Computed values

compound & space group & method & result \\
\hline
Al4 In1 Rh1 Sc1 & P4/mmm & r²SCAN & shear modulus G 62.7 GPa; modulus of elasticity in tension 157 GPa; Poisson ratio 0.25; ρ 4.95 g cm⁻³; bulk modulus −V(∂P/∂V) 105 GPa; universal elastic anisotropy (A$_{U}$) 0.14 \\
B1 P1 Pd6 & P$\bar{3}$1c & r²SCAN & DOS at E$_{F}$ 0.42 per eV per atom \\